DFT results

Crystal	Case	Method	Remark	Result
amorphous indium gallium zinc oxide with an atomic ratio of In:Ga:Zn = 3:2:1	Ga atom (neighbours O at 1.81, 1.82, 1.82 and 2.01 Å; nearest metal In at 2.85 Å; 2.9 Å from the defect) at an O vacancy (charge +2; the missing O was bonded to 1 In, 2 Ga and 1 Zn; nearest metals Zn at 2.4 Å, Ga at 2.5 Å, In at 2.8 Å, Ga at 2.9 Å and Ga at 3.5 Å)	HSE06 ΔSCF on r2SCAN geometries	not checked against measurements; a learned potential made the glass; without the cell's charged background, about 0.2 eV higher per unit of positive charge	Ga 2p binding energy relative to the average for gallium in the defect-free film 0.57 eV
amorphous Ga-Zn-O with Ga:Zn = 1:1	Ga atom (with a share of the trapped electrons; neighbours O at 1.91, 1.91 and 1.94 Å; nearest metal Ga at 2.49 Å; 1.78 Å from the defect) at an O vacancy holding one H (charge -1; as H on metal; the missing O was bonded to 2 Ga and 1 Zn; nearest metals Ga at 1.2 Å, Ga at 1.8 Å, Zn at 2.1 Å, Ga at 3.4 Å and Ga at 3.7 Å)	HSE06 ΔSCF on r2SCAN geometries	not checked against measurements; a learned potential made the glass; metals trap two of the electrons; without the cell's charged background, about 0.2 eV higher per unit of positive charge	Ga 2p binding energy relative to the average for gallium in the defect-free film -0.29 eV
β-gallium sesquioxide	vacancy–indium complex ($\mathrm{V_{Ga}}$–$\mathrm{In_{Ga}}$), charge -3, on the Ga site with 4 O at 1.84 to 1.87 Å, the Ga site with 4 O at 1.84 to 1.87 Å, the Ga site with 4 O at 1.84 to 1.87 Å and the Ga site with 6 O at 1.94 to 2.08 Å, atom: Ga with 6 O at 1.89 to 2.17 Å, part of the defect	PBEsol ΔSCF on r2SCAN geometries	such values missed their lab check, which had only other elements	Ga 2p core-level shift with respect to the site-averaged pristine bulk value -1.41 eV
amorphous Ga-Zn-O with Ga:Zn = 1:2	Ga atom (neighbours O at 1.81, 1.84 and 1.94 Å; H at 1.58 Å; nearest metal Ga at 2.85 Å; 1.58 Å from the defect) at an O vacancy holding one H (charge -1; as H on metal; the missing O was bonded to 2 Ga and 1 Zn; nearest metals Zn at 1.8 Å, Ga at 1.9 Å, Ga at 2.1 Å, Zn at 2.7 Å and Ga at 3.4 Å)	HSE06 ΔSCF on r2SCAN geometries	not checked against measurements; a learned potential made the glass; metals trap two of the electrons, and in HSE06 such forms are almost never as stable as charge +1; without the cell's charged background, about 0.2 eV higher per unit of positive charge	Ga 2p binding energy relative to the average for gallium in the defect-free film -0.21 eV
Al$_2$O$_3$ on (0001) GaN	Ga atom (bonded to 3 N at 1.95 to 1.97 Å and 1 O at 1.96 Å; 5.3 Å from the defect's centre; 0.8 Å into the GaN from the interface at the Ga face (0001) of GaN) at a Ga vacancy (charge 0; spin moment 3 μB; 6.1 Å into the GaN from the interface at the Ga face (0001) of GaN) in a stack	PBEsol ΔSCF on HSE06 geometries	atoms' shifts narrowly missed their lab check; one small model of the interface; the glass has partly ordered; the mean of any spin-split line	Ga 2p binding energy shift with respect to the same atom without the defect -0.09 eV
am-InGaZnO$_4$	Ga atom (neighbours O at 1.83, 1.90 and 1.91 Å; H at 1.52 Å; nearest metal Zn at 2.85 Å; 1.52 Å from the defect) at an O vacancy holding one H (charge -1; as H on metal; the missing O was bonded to 1 In, 1 Ga and 1 Zn; nearest metals Zn at 1.7 Å, In at 1.9 Å, Ga at 2.3 Å, Ga at 2.6 Å and Ga at 3.1 Å)	HSE06 ΔSCF on r2SCAN geometries	not checked against measurements; a learned potential made the glass; it may ionize in a larger cell; metals trap two of the electrons, and in HSE06 such forms are almost never as stable as charge +1; without the cell's charged background, about 0.2 eV higher per unit of positive charge	Ga 2p binding energy relative to the average for gallium in the defect-free film -0.39 eV
amorphous indium gallium zinc oxide with an atomic ratio of In:Ga:Zn = 2:3:1	Ga atom (with a share of the trapped electrons; neighbours O at 1.92, 1.92 and 1.93 Å; nearest metal Zn at 2.54 Å; 1.42 Å from the defect) at an O vacancy with one H 2.5 Å away (charge -1; as H on metal; the missing O was bonded to 2 Ga and 1 Zn; the metals nearest to the vacant site are Ga at 1.4 Å, Zn at 1.6 Å, Ga at 2.9 Å, Ga at 3.4 Å and Zn at 3.4 Å)	r2SCAN ΔSCF	not checked against measurements; a learned potential made the glass; metals trap two of the electrons, and in HSE06 such forms are almost never as stable as charge +1; without the cell's charged background, about 0.2 eV higher per unit of positive charge	Ga 2p binding energy relative to the average for gallium in the defect-free film -0.72 eV
amorphous In-Ga-Zn oxide (In:Ga:Zn = 3:1:1)	Ga atom (with a share of the trapped electrons; neighbours O at 1.84, 1.84 and 1.89 Å; nearest metal In at 2.74 Å; 1.67 Å from the defect) at an O vacancy with one H 3.6 Å away (charge -1; as H on metal; the missing O was bonded to 3 In; the metals nearest to the vacant site are Ga at 1.7 Å, In at 1.7 Å, In at 2.3 Å, In at 3.1 Å and In at 3.1 Å)	r2SCAN ΔSCF	not checked against measurements; a learned potential made the glass; it may ionize in a larger cell; metals trap two of the electrons, and in HSE06 such forms are almost never as stable as charge +1; without the cell's charged background, about 0.2 eV higher per unit of positive charge	Ga 2p binding energy relative to the average for gallium in the defect-free film -0.69 eV
amorphous In-Ga-O with In:Ga = 1:5	Ga atom (with a share of the trapped electrons; neighbours O at 1.89, 2.05 and 2.08 Å; H at 2.08 Å; nearest metal Ga at 2.77 Å; 1.44 Å from the defect) at an O vacancy holding one H (charge -1; as H on metal; the missing O was bonded to 4 Ga; nearest metals Ga at 1.4 Å, Ga at 1.8 Å, Ga at 2.3 Å, Ga at 2.5 Å and Ga at 3.3 Å)	r2SCAN ΔSCF	not checked against measurements; a learned potential made the glass; it may ionize in a larger cell; metals trap two of the electrons, and in HSE06 such forms are almost never as stable as charge +1; without the cell's charged background, about 0.2 eV higher per unit of positive charge	Ga 2p binding energy relative to the average for gallium in the defect-free film -0.79 eV
amorphous indium gallium zinc oxide with an atomic ratio of In:Ga:Zn = 1:4:1	Ga atom (neighbours O at 1.83, 1.85, 1.87 and 1.91 Å; nearest metal Ga at 3.19 Å; 2.42 Å from the defect) at interstitial H (charge +1; as a hydroxyl; nearest metals Ga at 2.3 Å, Zn at 2.3 Å, Ga at 2.4 Å, Ga at 2.5 Å and In at 2.8 Å)	LAK ΔSCF on r2SCAN geometries	not checked against measurements; a learned potential made the glass; without the cell's charged background, about 0.2 eV higher per unit of positive charge	Ga 2p binding energy relative to the average for gallium in the defect-free film 0.53 eV